DFT results

Calculations on the reaction As-As + H2O → As-OH + H-As of one molecule with one As-As bond in amorphous As2Se3 (at one 2.52 Å bond picked for a low transition state, with the attacked As bonded to 2 Se and 1 As, and the leaving As to 2 Se and 1 As at angles of 86° and 96° to the bond, before the molecule comes) with r2SCAN+rVV10 (remark: a learned potential made the glass) yield a Bader charge of the attacked As of 0.39 e and a Bader charge of the leaving As of 0.36 e.